DFT results

Calculations on the reaction OH* + HCOOH → O2CH* + H2O on non-crystalline Al2O3 with 7.2 surface OH groups per square nanometer (A = 1.11 nm² per cell) with ωB97M-V//r2SCAN+rVV10 (remark: r2SCAN+rVV10 missed its lab check on barriers; one patch of a glass that a learned potential made; the slab has a lower form) yield a TS energy relative to separated reactants of -1.16 eV and a largest local barrier along the path, from an on-path minimum of 0.16 eV. Calculations on an O atom (bonded to 1 In, 1 Ga and 1 Zn; 3.40 Å from the defect) at an O vacancy holding one H (charge -1; as H on metal; the missing O was bonded to 2 In, 1 Ga and 1 Zn; nearest metals Zn at 1.6 Å, In at 2.0 Å, In at 2.7 Å, Ga at 3.3 Å and Zn at 3.4 Å) in amorphous InGaZnO4 with a low mass density of 5.53 g cm⁻³ with r²SCAN (remark: not checked against measurements; a learned potential made the glass; metals trap two of the electrons, and in HSE06 such forms are almost never as stable as charge +1; includes a lasting rearrangement of the glass; without the cell's charged background, about 0.2 eV higher per unit of positive charge; with the core hole its sign may differ) yield an O 1s BE shift (initial state only) vs. mean O BE of the defect-free film of -0.15 eV and a change in the atom's initial-state O 1s binding energy on introducing the defect of 0.10 eV. Calculations on the gas-phase reaction Pt(EtCp)Me3 → PtMe3 + EtCp with ωB97M(2)//PBE0-D3(BJ) (remark: not checked against measurements; far from the other functionals) yield a BDE at 298 K of 344.9 kJ/mol. With PBE0-D3(BJ)/SMD//B3LYP-D4 with no outer waters, we obtain for the aqueous conversion of [NbO(O2)(OH)3(H2O)]²⁻ (distorted pentagonal bipyramidal, singlet, ligand bound by 2 O) to [Nb(O2)(OH)5]²⁻ (pentagonal bipyramidal, singlet, ligand bound by 2 O) (balanced by liquid water; ligand, in any protonation state: peroxide) (remark: not checked against measurements) a standard Gibbs energy difference (products − reactants) at 25 °C of 4.1 kJ/mol. Calculations on a Si substitutional on Zr in monoclinic ZrO2 (net magnetization 1 μB (q = -1), 0 μB (q = -2)) with HISS (remark: a lower electronic state was found; such barriers missed their lab check, and real ones can be far lower) yield a ΔEb for electron capture, q = -1 (classical, from potential energy curves along the configuration coordinate) of 0.11 eV and a nonradiative electron capture barrier in the Marcus approximation, charge state -1 before capture of 0.11 eV. With rev-vdW-DF2, we obtain for CH2OH* dissociation to CH2* + OH* on RuAl(100)-Al (remark: this method missed its lab check) an ETS − EIS, with the adsorbed reactant as initial state of 0.60 eV. With HSE06 on r2SCAN geometries, we obtain for interstitial Ru in amorphous Nb2O5 (charge: +3, configurational average over supercells) (remark: not checked against measurements; a learned potential made the glass) a barrier for 10 Å migration out of its deepest site of 2.31 eV. Calculations on the reaction GeH4(g) → GeH3* + H* (dissociative adsorption) at the two atoms of one dimer (bare Si and bare Si) on unpassivated, adsorbate-free Si(001) surface, 2×1 (A = 2.36 nm² per surface cell) with rev-vdW-DF2//r2SCAN+rVV10 (remark: not checked against measurements) yield an E_ads of the unreacted molecule (negative = bound) of -0.40 eV and an E(product) − E(separated reactants) of -2.13 eV. Calculations on the BF3⁺ + H2O + 2e⁻ channel in electron ionization of gas-phase BF3(OH2) with B2GP-PLYP-D3(BJ)//ωB97X-D3(BJ) (remark: not checked against measurements) yield a minimum energy thermochemically required for the reaction at 0 K of 15.73 eV. With transition-state theory on rev-vdW-DF2//r2SCAN+rVV10, we obtain for the reaction O-H* + Hf(MeCp)2Me(OMe) → O-Hf(MeCp)2(OMe)* + CH4 (Hf(MeCp)2Me(OMe) = methoxo(methyl)bis(methylcyclopentadienyl)hafnium) at a full inhibitor layer of bis(dimethylamino)dimethylsilane (bound by SiMe2(NMe2)2 + H* → SiC4H12N* + C2H7N; 1.7 per nm²) on non-crystalline HfO2 with 6.7 surface OH groups per square nanometer (A = 1.19 nm², P = 10 Pa) (remark: not checked against measurements; a surface atom is drawn up, over an unknown barrier; an unconfirmed saddle; one patch of a glass that a learned potential made; with estimated vibrations) a log10 of the rate constant from the adsorbed state in s⁻¹ at 250 °C of -9.3. With optB88-vdW//rev-vdW-DF2, we obtain for the reaction Ru(cymene)(chd)* + O* → Ru(cyclo[C(CH(CH2)(CH3))CHCHC(CH3)CHCH])(chd)* + OH* on Ru(10-15) precovered with 5.9 O per nm² (1.69 nm² cell, chd: 1,3-cyclohexadiene, cymene: p-cymene) (remark: the same calculation in rev-vdW-DF2 missed its lab check on clean surfaces' barriers; the layer rearranges into a higher form than its reference, and a lower one may exist; the search may have missed a lower arrangement of the layer; the clean surface's cell may differ in width) a ΔETS relative to the clean surface (gas-phase reference for both) of 2.69 eV. With r2SCAN+rVV10, we obtain for HfCl4 adsorbed on amorphous Si3N4 with 4.3 F and 4.3 NH per nm² (coverage 0.86 per nm², intact) (remark: not checked against measurements; one small patch, and a learned potential made the glass; the surface is metastable, as it has a lower form) a ΔE_ads (negative means binding) of -0.98 eV. With r2SCAN+rVV10, we obtain for Pca21-phase ZrO2 doped with 6.25% Y and 3.12% Ti (cation-site basis) and containing 1.56% compensating O vacancies (O-site basis) (fully relaxed Zr29Y2TiO63 supercell, one special quasi-random structure) an average effective coordination number of O of 3.4 and an average bond distance of O to its bonded neighbors of 2.142 angstrom. Calculations on a S substitutional on P in InP (1E20 defects/cc, defect charge +1, free-carrier scattering off) with PBEsol (partly with r2SCAN force constants) + T-matrix and Boltzmann transport (remark: the same calculation in r2SCAN missed its lab check on dopants that give free carriers; the defect's scattering is probably a little low) yield a lattice contribution to thermal conductivity at 300 K including boundary scattering with Lb = 20 nm of 4.30 W/(m K), a lattice contribution to thermal conductivity at 300 K including boundary scattering with Lb = 100 nm of 10.7 W/(m K) and a lattice contribution to thermal conductivity at 300 K including boundary scattering with Lb = 1000 nm of 23.9 W/(m K). Calculations on the reaction Ta-O + HF → Ta-F + H-O of one molecule with one Ta-O bond in a-Ta2O5 (for cleavage of one 2.06 Å bond selected for a low transition-state energy, where the attacked Ta has 5 O neighbors and the departing O has 2 Ta neighbors, with an Ta–O–Ta angle of 139°) with r2SCAN+rVV10 (remark: a learned potential made the glass; other bonds change too; the attacked bond doesn't fully break) yield a reaction-energy zero-point correction ΔZPE (free gas and pristine glass as reference) of 0.10 eV. Calculations on the aqueous conversion of [In(C4H4O6)(OH)(H2O)2] (distorted octahedral, singlet, ligand bound by 1 alcohol OH and 2 carboxyl O, protonated at alcohol O and coordinated alcohol O) to [In(C4H4O6)(OH)(H2O)4] (octahedral, singlet, ligand bound by 1 carboxyl O, protonated at alcohol O ×2) (balanced by liquid water; ligand, in any protonation state: L-tartrate) with ωB97M-V/SMD//B3LYP-D4 with no outer waters (remark: not checked against measurements) yield a standard Gibbs energy difference (products − reactants) at 25 °C of 7.0 kJ/mol.